Calculated properties

| formula | symmetry | case | functional | surface energy [J/m²] |
|---|---|---|---|---|
| Ba4SbBr5 | C2/m, monoclinic | (1 1 0) facet, 14.2 Å film | r2SCAN | 0.34 |